Computed values

Q: What does DFT (r2SCAN) give for Si at the coincidence interface of Cu(111) with Ta-terminated rock-salt TaN(111) (most stable site, one solute atom per 0.72 nm², matched at 13:9 surface cells, rotated by 13.9°, TaN strained by -2.3% and -2.3%) (remark: an idealized interface, with no sites tried inside the TaN; the partner has distorted)?
A: The smallest Si-Cu spacing around the Si solute is 2.29 Å, the smallest Si-Ta spacing around the Si solute is 2.47 Å, the Bader charge of solute Si is 0.09 e and the Voronoi cell volume of the Si solute is 10.8 Å3.